Calculated properties

TaPt6Sn (P4/mmm, No. 123) / MACE-MPA-0 (machine-learned potential) / Hill shear modulus: 57.62 GPa / isotropic Young's modulus in the Voigt–Reuss–Hill (VRH) scheme: 158.5 GPa / elastic stiffness c11: 300.2 GPa / elastic stiffness c12: 178.7 GPa / elastic stiffness c13: 170.6 GPa / elastic stiffness c33: 275.7 GPa
CrPt3S8 (C2/m, No. 12) / rev-vdW-DF2 / net spin moment: 0.21 Bohr magnetons per atom